Calculated properties

NiWO4 in P2/c by BEEF-vdW (remark: not the ground state) => magnetic moment 0.33 μB/atom